Computed values

- PbFe(TeO₃)₂ (C2/c): r²SCAN+U+rVV10 width of the fully spin-polarized energy window below the VBM 0.58 eV, energy of the other spin channel's band edge above the conduction band minimum 0.05 eV
- ZnCr2SnO6 (R3): r²SCAN+U width of the fully spin-polarized energy window below the VBM 1.02 eV, energy of the other spin channel's band edge above the conduction band minimum 0.13 eV
- (NH4)2CrF5·6H2O (P-3c1): r²SCAN+U+rVV10 width of the fully spin-polarized energy window below the VBM 1.34 eV, energy of the other spin channel's band edge above the conduction band minimum 0.40 eV
- CuC₃₂N₈Cl₁₆ (C2/m): r²SCAN+rVV10 width of the fully spin-polarized energy window below the VBM 0.01 eV, energy of the other spin channel's band edge above the conduction band minimum 0.02 eV
- CsNaTcF₆ (P3̄1c): r2SCAN meta-GGA width of the fully spin-polarized energy window below the VBM 2.74 eV, energy of the other spin channel's band edge above the conduction band minimum 1.36 eV
- Li₆CuB₄O₁₀ (P1̄): r²SCAN+U width of the fully spin-polarized energy window below the VBM 0.52 eV, energy of the other spin channel's band edge above the conduction band minimum 2.35 eV
- UHSeS (R3m): r²SCAN+rVV10 width of the fully spin-polarized energy window below the VBM 0.79 eV, energy of the other spin channel's band edge above the conduction band minimum 0.68 eV
- C6H10BaNiO11 (Cc): r²SCAN+U+rVV10 width of the fully spin-polarized energy window below the VBM 0.48 eV, energy of the other spin channel's band edge above the conduction band minimum 0.04 eV
- SrPuH₂Cl₈ (C2/m): r²SCAN+rVV10 width of the fully spin-polarized energy window below the VBM 0.52 eV, energy of the other spin channel's band edge above the conduction band minimum 1.00 eV
- Co₃SnO₈ (P6₃mc): r²SCAN+U width of the fully spin-polarized energy window below the VBM 0.01 eV, energy of the other spin channel's band edge above the conduction band minimum 0.12 eV
- Ba4RuIr2O10 (Cmc21): r2SCAN meta-GGA width of the fully spin-polarized energy window below the VBM 0.07 eV, energy of the other spin channel's band edge above the conduction band minimum 0.22 eV
- Ce3PuO8 (Cmmm): r²SCAN+U width of the fully spin-polarized energy window below the VBM 0.80 eV, energy of the other spin channel's band edge above the conduction band minimum 0.07 eV
- Sr₂EuI₆ (C2/m): r²SCAN+rVV10 width of the fully spin-polarized energy window below the VBM 2.53 eV, energy of the other spin channel's band edge above the conduction band minimum 0.26 eV
- CrAsTe (P2₁3): r2SCAN meta-GGA width of the fully spin-polarized energy window below the VBM 0.17 eV, energy of the other spin channel's band edge above the conduction band minimum 0.49 eV
- BaAg₂NiF₆ (P2₁/c): r²SCAN+U width of the fully spin-polarized energy window below the VBM 0.03 eV, energy of the other spin channel's band edge above the conduction band minimum 0.02 eV
- Ca2YNpN4 (P2/m): r2SCAN meta-GGA width of the fully spin-polarized energy window below the VBM 1.29 eV, energy of the other spin channel's band edge above the conduction band minimum 0.23 eV
- K₂Pu₃O₈(SeO₃)₂ (P1̄): r²SCAN+U width of the fully spin-polarized energy window below the VBM 0.26 eV, energy of the other spin channel's band edge above the conduction band minimum 0.48 eV
- C₁₆H₂₀CoN₁₄S₂ (P1̄): r²SCAN+rVV10 width of the fully spin-polarized energy window below the VBM 0.49 eV, energy of the other spin channel's band edge above the conduction band minimum 1.61 eV
- pseudo-hollandite TlCr₅Se₈: r2SCAN meta-GGA width of the fully spin-polarized energy window below the VBM 0.31 eV, energy of the other spin channel's band edge above the conduction band minimum 0.62 eV
- C30H34Co2N4O8 (P-1): r²SCAN+rVV10 width of the fully spin-polarized energy window below the VBM 0.27 eV, energy of the other spin channel's band edge above the conduction band minimum 0.90 eV
- Rb₂MnI₂Cl₄ (I4/mmm): r²SCAN+U+rVV10 width of the fully spin-polarized energy window below the VBM 0.11 eV, energy of the other spin channel's band edge above the conduction band minimum 2.35 eV
- Gd₇LuO₁₂ (I2₁2₁2₁): r2SCAN meta-GGA width of the fully spin-polarized energy window below the VBM 0.06 eV, energy of the other spin channel's band edge above the conduction band minimum 0.20 eV
- MgV₂O₂(PO₄)₂ (P1): r²SCAN+U width of the fully spin-polarized energy window below the VBM 1.33 eV, energy of the other spin channel's band edge above the conduction band minimum 0.83 eV
- La₂MgNbO₆ (P2₁/c): r2SCAN meta-GGA width of the fully spin-polarized energy window below the VBM 3.67 eV, energy of the other spin channel's band edge above the conduction band minimum 0.23 eV